Simulation summary

r2SCAN+rVV10 gives P21/c-phase ZrO<sub>2</sub> doped with vanadium (12.5% of cation sites), charge-balanced by cation vacancies (3.12% of cation sites) (fully relaxed, single Zr<sub>27</sub>V<sub>4</sub>O<sub>64</sub> SQS) a ⟨ε^S⟩, static relative permittivity of 21.6, a smallest principal static relative permittivity, strain-clamped of 17.7, an intermediate principal value of the clamped static dielectric tensor of 22.8 and a maximum principal static dielectric constant, strain-clamped of 24.3.
r2SCAN+rVV10 gives tetragonal (P42/nmc) Hf<sub>0.5</sub>Zr<sub>0.5</sub>O<sub>2</sub>:Y with Y at a cation-site fraction of 12.5% and compensating V_O at an O-site fraction of 3.12% (on a (111) polar-phase template at 0% epitaxial strain, in its own energetically favored orientation, one Hf<sub>14</sub>Zr<sub>14</sub>Y<sub>4</sub>O<sub>62</sub> quasirandom configuration) (remark: this method missed its lab check; the tetragonal cell is distorted, and is tetragonal only on average) a ⟨ε^S⟩, static relative permittivity of 26.5, a zero-frequency out-of-plane permittivity, strain-clamped, with the fourfold axis roughly 55° from the film normal of 25.8, a smallest principal static relative permittivity, strain-clamped of 25.4, an intermediate principal value of the clamped static dielectric tensor of 26.0 and a maximum principal static dielectric constant, strain-clamped of 28.1.
r2SCAN+rVV10 predicts that tetragonal (P42/nmc) ZrO<sub>2</sub>:Mn with Mn at a cation-site fraction of 3.12% and compensating V_O at an O-site fraction of 1.56% (fully relaxed, single Zr<sub>31</sub>MnO<sub>63</sub> SQS) (remark: this method missed its lab check) has a ⟨ε^S⟩, static relative permittivity of 47.0, a smallest principal static relative permittivity, strain-clamped of 19.3, an intermediate principal value of the clamped static dielectric tensor of 60.7 and a maximum principal static dielectric constant, strain-clamped of 61.1.
PBEsol gives magnesium and niobium co-doped tetragonal-phase ZrO<sub>2</sub> (P42/nmc), at 3.12% and 6.25% of cation sites, respectively (fully relaxed, single Zr<sub>29</sub>Nb<sub>2</sub>MgO<sub>64</sub> SQS) (remark: the same calculation in r2SCAN+rVV10 missed its lab check) a ⟨ε^S⟩, static relative permittivity of 55.2, a smallest principal static relative permittivity, strain-clamped of 20.2, an intermediate principal value of the clamped static dielectric tensor of 69.6 and a maximum principal static dielectric constant, strain-clamped of 75.6.
HSE06 predicts that gadolinium and tantalum co-doped tetragonal-phase ZrO<sub>2</sub> (P42/nmc), at 3.12% and 3.12% of cation sites, respectively (fully relaxed, single Zr<sub>30</sub>GdTaO<sub>64</sub> SQS) (remark: the same calculation in r2SCAN+rVV10 missed its lab check; functionals disagree widely) has a ⟨ε^S⟩, static relative permittivity of 67.0, a smallest principal static relative permittivity, strain-clamped of 19.4, an intermediate principal value of the clamped static dielectric tensor of 74.8 and a maximum principal static dielectric constant, strain-clamped of 106.6.
LDA gives tetragonal (P42/nmc) Hf<sub>0.5</sub>Zr<sub>0.5</sub>O<sub>2</sub>:Sc with Sc at a cation-site fraction of 6.25% and compensating V_O at an O-site fraction of 1.56% (on a (111) polar-phase template at 0% epitaxial strain, in its own energetically favored orientation, one Hf<sub>15</sub>Zr<sub>15</sub>Sc<sub>2</sub>O<sub>63</sub> quasirandom configuration) (remark: the same calculation in r2SCAN+rVV10 missed its lab check) a ⟨ε^S⟩, static relative permittivity of 43.7, a zero-frequency out-of-plane permittivity, strain-clamped, with the fourfold axis roughly 55° from the film normal of 41.7, a smallest principal static relative permittivity, strain-clamped of 20.5, an intermediate principal value of the clamped static dielectric tensor of 54.6 and a maximum principal static dielectric constant, strain-clamped of 55.9.
PBEsol gives polar Pca2₁ Hf<sub>0.5</sub>Zr<sub>0.5</sub>O<sub>2</sub> with cation-site fractions of 12.5% Al and 12.5% Ta (fully relaxed, single Hf<sub>12</sub>Zr<sub>12</sub>Al<sub>4</sub>Ta<sub>4</sub>O<sub>64</sub> SQS) a ⟨ε^S⟩, static relative permittivity of 26.0, an ε<sub>11</sub>^S (static, a = long axis) of 20.2, a constant-strain static dielectric constant, b-axis component of 28.7 and a static k value along the polar c axis at fixed strain of 29.0.
PBEsol gives polar Pca2₁ HfO<sub>2</sub> containing La on 12.5% of cation sites together with compensating O-site vacancies on 3.12% of O sites ((111) growth plane, 0% biaxial strain, disorder represented by a single quasi-random Hf<sub>28</sub>La<sub>4</sub>O<sub>62</sub> supercell) (remark: not checked against measurements) a ⟨ε^S⟩, static relative permittivity of 25.1, an ε<sub>zz</sub>^S (static, z along the film normal) of 24.1, a ⟨ε<sub>∞</sub>⟩ of 5.06, an ε<sub>11</sub>^S (static, a = long axis) of 23.3, a constant-strain static dielectric constant, b-axis component of 25.6 and a static k value along the polar c axis at fixed strain of 26.2.
r2SCAN predicts that V,N-codoped polar orthorhombic HfO<sub>2</sub> (Pca2₁) with V on 3.12% of cation sites and N on 1.56% of anion sites (fully relaxed, single Hf<sub>31</sub>VO<sub>63</sub>N SQS) has a ⟨ε^S⟩, static relative permittivity of 22.7, an ε<sub>11</sub>^S (static, a = long axis) of 19.9, a constant-strain static dielectric constant, b-axis component of 24.6 and a static k value along the polar c axis at fixed strain of 23.6.
r2SCAN+rVV10 gives polar Pca2₁ ZrO<sub>2</sub> with cation-site fractions of 3.12% Ga and 3.12% Nb (fully relaxed, single Zr<sub>30</sub>GaNbO<sub>64</sub> SQS) a ⟨ε^S⟩, static relative permittivity of 25.9, an ε<sub>11</sub>^S (static, a = long axis) of 21.6, a constant-strain static dielectric constant, b-axis component of 27.9 and a static k value along the polar c axis at fixed strain of 28.4.
PBEsol predicts that m-HfO<sub>2</sub> (P21/c) with Zr on 25% of cation sites, dopants filling adjacent cation planes in turn normal to the polar-phase b axis (σ = 0, Hf<sub>24</sub>Zr<sub>8</sub>O<sub>64</sub> supercell) has a ⟨ε^S⟩, static relative permittivity of 18.8, a smallest principal static relative permittivity, strain-clamped of 15.4, an intermediate principal value of the clamped static dielectric tensor of 19.4 and a maximum principal static dielectric constant, strain-clamped of 21.6.
r2SCAN predicts that polar Pca2₁ HfO<sub>2</sub> containing Ca on 3.12% of cation sites together with compensating O-site vacancies on 1.56% of O sites ((111) growth plane, +1% biaxial strain, disorder represented by a single quasi-random Hf<sub>31</sub>CaO<sub>63</sub> supercell) (remark: not checked against measurements) has a ⟨ε^S⟩, static relative permittivity of 22.6, an ε<sub>zz</sub>^S (static, z along the film normal) of 22.0, a ⟨ε<sub>∞</sub>⟩ of 4.64, an ε<sub>11</sub>^S (static, a = long axis) of 19.8, a constant-strain static dielectric constant, b-axis component of 24.2 and a static k value along the polar c axis at fixed strain of 23.7.
PBEsol predicts that aluminum and tantalum co-doped tetragonal-phase Hf<sub>0.5</sub>Zr<sub>0.5</sub>O<sub>2</sub> (P42/nmc), at 6.25% and 6.25% of cation sites, respectively (fully relaxed, single Hf<sub>14</sub>Zr<sub>14</sub>Al<sub>2</sub>Ta<sub>2</sub>O<sub>64</sub> SQS) (remark: the same calculation in r2SCAN+rVV10 missed its lab check; the tetragonal cell is distorted, and is tetragonal only on average; functionals disagree widely) has a ⟨ε^S⟩, static relative permittivity of 27.1, a smallest principal static relative permittivity, strain-clamped of 17.8, an intermediate principal value of the clamped static dielectric tensor of 30.1 and a maximum principal static dielectric constant, strain-clamped of 33.4.
HSE06 predicts that strontium and tungsten co-doped ZrO<sub>2</sub>, monoclinic P21/c polymorph, 3.12% and 3.12% of cation sites respectively (fully relaxed, single Zr<sub>30</sub>SrWO<sub>64</sub> SQS) has a ⟨ε^S⟩, static relative permittivity of 20.3, a smallest principal static relative permittivity, strain-clamped of 16.7, an intermediate principal value of the clamped static dielectric tensor of 21.1 and a maximum principal static dielectric constant, strain-clamped of 23.0.
LDA predicts that Sb-doped monoclinic ZrO<sub>2</sub> (P21/c) with Sb on 12.5% of cation sites and charge-compensating vacancies on 3.12% of O sites (fully relaxed, single Zr<sub>28</sub>Sb<sub>4</sub>O<sub>62</sub> SQS) has a ⟨ε^S⟩, static relative permittivity of 21.8, a smallest principal static relative permittivity, strain-clamped of 18.2, an intermediate principal value of the clamped static dielectric tensor of 22.3 and a maximum principal static dielectric constant, strain-clamped of 25.0.
PBEsol gives a rutile cell of 16 TiO<sub>2</sub> formula units with 1 Ti replaced with Mg and 1 O atom removed (minimum-energy arrangement among those tried, cell and ions relaxed to zero stress, Cm, a ≤ b along the undistorted rutile axes, single-domain state, fixed cell, 0 K) (remark: the same calculation in r2SCAN+rVV10 missed its lab check; the cell is polar, so this may be a frozen ferroelectric's response; undoped rutile TiO2 comes out much too soft) a ⟨ε<sub>s</sub>⟩ of 193, a static dielectric constant along a of 196, a static relative permittivity along the b axis of 196 and a static k value in the c direction of 187.
r2SCAN predicts that polar Pca2₁ Hf<sub>0.25</sub>Zr<sub>0.75</sub>O<sub>2</sub> containing Sc on 6.25% of cation sites together with compensating O-site vacancies on 1.56% of O sites (fully relaxed, single Zr<sub>23</sub>Hf<sub>7</sub>Sc<sub>2</sub>O<sub>63</sub> SQS) has a ⟨ε^S⟩, static relative permittivity of 24.6, an ε<sub>11</sub>^S (static, a = long axis) of 21.1, a constant-strain static dielectric constant, b-axis component of 26.0 and a static k value along the polar c axis at fixed strain of 26.7.
PBEsol predicts that polar Pca2₁ HfO<sub>2</sub> with cation-site fractions of 3.12% Y and 3.12% Nb (fully relaxed, single Hf<sub>30</sub>YNbO<sub>64</sub> SQS) has a ⟨ε^S⟩, static relative permittivity of 22.9, an ε<sub>11</sub>^S (static, a = long axis) of 20.5, a constant-strain static dielectric constant, b-axis component of 25.3 and a static k value along the polar c axis at fixed strain of 22.9.
r2SCAN+rVV10 with PBEsol's Born charges and ε∞ predicts that Al-doped anatase TiO<sub>2</sub> with 4 Al substituting for Ti and 2 oxygen vacancies per 16 formula units (lowest-energy config. found, stress = 0, SG P-1, ideal anatase axes, a ≤ b, single domain, const. strain, T = 0 K) (remark: this method missed its lab check; a lower form of the anatase cell exists) has a ⟨ε<sub>s</sub>⟩ of 18.6, a static dielectric constant along a of 17.5, a static relative permittivity along the b axis of 21.1 and a static k value in the c direction of 17.3.
r2SCAN predicts that HfO<sub>2</sub> (Pca2₁) ((111) film, equibiaxial strain +1% (tensile positive)) (remark: not checked against measurements) has a ⟨ε^S⟩, static relative permittivity of 22.6, an ε<sub>zz</sub>^S (static, z along the film normal) of 21.8, a ⟨ε<sub>∞</sub>⟩ of 4.70, an ε<sub>11</sub>^S (static, a = long axis) of 19.8, a constant-strain static dielectric constant, b-axis component of 25.0 and a static k value along the polar c axis at fixed strain of 23.2.
r2SCAN gives polar Pca2₁ HfO<sub>2</sub> containing Ca on 6.25% of cation sites together with compensating O-site vacancies on 3.12% of O sites ((111) growth plane, +2% biaxial strain, disorder represented by a single quasi-random Hf<sub>30</sub>Ca<sub>2</sub>O<sub>62</sub> supercell) (remark: not checked against measurements) a ⟨ε^S⟩, static relative permittivity of 24.5, an ε<sub>zz</sub>^S (static, z along the film normal) of 23.6, a ⟨ε<sub>∞</sub>⟩ of 4.57, an ε<sub>11</sub>^S (static, a = long axis) of 20.8, a constant-strain static dielectric constant, b-axis component of 25.4 and a static k value along the polar c axis at fixed strain of 27.3.
PBEsol gives defective rutile TiO<sub>2</sub> with 4 Ti substituted by Ta and 1 additional Ti atom removed in a cell of 16 formula units (energetically most favorable arrangement found, no external stress, C2 space group, axes of the rutile parent cell with a ≤ b, single-domain fixed-cell response at 0 K) (remark: the same calculation in r2SCAN+rVV10 missed its lab check; the rutile cell can't hold a distortion that may lower it; functionals disagree on whether it's polar; the cell is polar, so this may be a frozen ferroelectric's response; undoped rutile TiO2 comes out much too soft) a ⟨ε<sub>s</sub>⟩ of 192, a static dielectric constant along a of 172, a static relative permittivity along the b axis of 172 and a static k value in the c direction of 232.
PBEsol gives tetragonal (P42/nmc) Hf0.5Zr0.5O2 with Si on 6.25% of the cation sites (clamped to the polar phase's (111) plane at +3% biaxial strain, in its own lowest orientation, one quasi-random Hf15Zr15Si2O64 cell) (remark: the same calculation in r2SCAN+rVV10 missed its lab check; the tetragonal cell is distorted, and is tetragonal only on average) a ⟨ε^S⟩, static relative permittivity of 29.6, a zero-frequency out-of-plane permittivity, strain-clamped, with the fourfold axis roughly 55° from the film normal of 23.5, a smallest principal static relative permittivity, strain-clamped of 21.4, an intermediate principal value of the clamped static dielectric tensor of 27.5 and a maximum principal static dielectric constant, strain-clamped of 39.9.
LDA predicts that N-doped m-HfO<sub>2</sub> (P21/c), 9.38% of anion sites substituted, with 4.69% compensating O vacancies (σ = 0, Hf<sub>32</sub>O<sub>55</sub>N<sub>6</sub> supercell) has a ⟨ε^S⟩, static relative permittivity of 18.3, a smallest principal static relative permittivity, strain-clamped of 16.2, an intermediate principal value of the clamped static dielectric tensor of 18.9 and a maximum principal static dielectric constant, strain-clamped of 19.7.